First-principles data

crystal  symmetry  system  theory  remark  result
Co2Ni2Cu  -  (10-10) film, about 8 Å thick (on the ordered crystal's own axes)  HSE06  -  net moment 1.08 μB per atom
MnOF2 (010) surface  P21/c  4.9 Å thick film  PBEsol+DMFT  -  largest lasting moment of a d shell in the paramagnet 4.616 μB; largest instantaneous moment of a d shell 4.662 μB
WReS2Te2  Cm  -  r2SCAN+D3(BJ)  -  energy of formation -0.39 eV per atom
LaFeAl2O6  R3  neutral Fe-on-Al antisite (site 2 of 2), 40-atom cell  r2SCAN  not the ground state  mean outward shift of the defect site's first shell of neighbours 0.076 Å; largest shift of a host atom 0.099 Å
LaZrPd2 (110) surface  P4/mmm  7.1 Å thick film  HSE06  doubtful  density of states within about 0.2 eV of the Fermi level 0.355 states/eV per atom
Ti2Mo2SeTe7  P3m1  P substituting for Te (site 2 of 7), 1 in 21  r2SCAN+rVV10  -  density of states within about 0.4 eV of the Fermi level 0.319 states/eV per atom
FeCo5 (10-10) surface  P-3m1  6.8 Å thick film  EAM (force field)  doubtful: the cells may differ in a second way, such as a distortion that only some of them made, so their differences needn't come from the stated change  surface energy 2.11 J/m²
Co2Ag2Cu  R3m  (11-20) surface, 6.6 Å film  PBEsol  -  density of states within about 0.2 eV of the Fermi level 0.966 states/eV per atom; spin polarisation near the Fermi level -64.09 %; largest spin moment on one atom 1.851 μB
RhBi2  P21/c  -  r2SCAN+D3(BJ)-ATM  -  density of states within about 0.4 eV of the Fermi level 0.299 states/eV per atom
kesterite Cu2ZnGeS4  I-4  Ta substituting for Cu (site 1 of 2), 1 in 10  r2SCAN  doubtful: the moment doesn't fit the electron count, so bands are partly filled on this k-mesh  net spin moment of the cell 0.667 μB; largest spin moment on one atom 0.476 μB
Ti3Co2Cu3 (10-10) surface  P-62m  16.8 Å thick film  HSE06  -  computed band gap 0.00 eV
SrScAgSSe2  Cmcm  -  BLYP  -  energy of formation -1.55 eV per atom
Nb2Mo (001) surface  I4/mmm  14.6 Å thick film  MS-B86bl  -  work function 3.61 eV
ZrIr2Ni  P4/mmm  Co substituting for Ni, 1 in 8  PBEsol  -  substitution energy 0.21 eV
Y2ZnMnO6  C2/m  Sb replacing Mn, 1 of 4 replaced  r2SCAN-L  -  net spin moment of the cell 10 μB; largest spin moment on one atom 3.551 μB
Pb6SnSe4Te3  Cm  -  HISS  -  computed widest gap near the Fermi level 0.688 eV; computed gap between filled and empty levels 0.688 eV
CuCo2Te4  I41/amd  -  HSE06  -  density of states within about 0.4 eV of the Fermi level 0.246 states/eV per atom
Ti2Pd3  C2/m  -  mBEEF  -  density of states within about 0.4 eV of the Fermi level 0.725 states/eV per atom
Sc2TiRh5B2  P4/mbm  P replacing B, 1 of 8 replaced  PBEsol  -  density of states within about 0.4 eV of the Fermi level 0.324 states/eV per atom
K2PuCl6  C2/m  -  HISS  -  net moment 0.44 μB per atom
TaV5Rh2  P-4m2  neutral Ta on the Rh site, relative to the pure elements, supercell of 32 atoms  r2SCAN+SOC  -  defect formation energy 1.74 eV
Tc2P3  C2/m  neutral P vacancy (site 3 of 3), supercell of 30 atoms  PBEsol  -  density of states within about 0.4 eV of the Fermi level 0.418 states/eV per atom
BaCu2GaS4 (100) surface  I-42m  6.3 Å thick film  r2SCAN  -  work function 5.30 eV
MnC2O6  R-3  atomically thin sheet, 4-layer slab  r2SCAN+rVV10  -  net moment 0.33 μB per atom